Calculated properties

Within PET-OMAD-S (machine-learned potential), In<sub>3</sub>GaP<sub>4</sub> in P-43m, #215 is found to have an enthalpy of mixing ΔH<sub>mix</sub> from the F-43m end members InP and GaP of 14.42 meV atom⁻¹.
CuAu-ordered InGaP<sub>2</sub> in P-4m2, #115 was studied in PET-MAD-S 1.6+D3(BJ) (machine-learned potential), where its enthalpy of mixing ΔH<sub>mix</sub> from the F-43m end members InP and GaP equals 26.49 meV atom⁻¹.